DFT results

[DFT-HSE06] delafossite CuLaO₂ [No. 166], Cr_Cu center, 1/8 substitution (remark: doubtful: differences from other cells or methods may come from unequal k-meshes, smearings or other settings): maximum site-projected spin moment = 3.420 Bohr magnetons
[EV93] La₂Ni₂O₅ [No. 15] (remark: doubtful: the moment doesn't fit the electron count, so bands are partly filled on this k-mesh): maximum site-projected spin moment = 1.464 Bohr magnetons
[DFT-r2SCAN] SrCaCu2Cl8 [I422]: maximum site-projected spin moment = 0.551 Bohr magnetons, 50th-percentile optical transition energy = 8.661 eV
[DFT-PBEsol] europium(II) hydride [No. 62], (0 0 1) face, 3.5 Å thin film: maximum site-projected spin moment = 6.592 Bohr magnetons
[TASK] dicalcium manganate [No. 55]: maximum site-projected spin moment = 3.207 Bohr magnetons [expt.: Ca2MnO4 (K2NiF4 type): ordered moment = 2 μB (for Mn, neutron diffraction)]
[DFT (LDA)] Cl₆MgMn₂ [No. 12] (remark: not the ground state): maximum site-projected spin moment = 4.781 Bohr magnetons
[DFT-r2SCAN] CeCuOTe [No. 129], (1 0 0) face, 6.0 Å thin film: maximum site-projected spin moment = 0.928 Bohr magnetons
[r²SCAN+rVV10] Ca₂MnO₆Sb [No. 12] (remark: not the ground state): maximum site-projected spin moment = 3.425 Bohr magnetons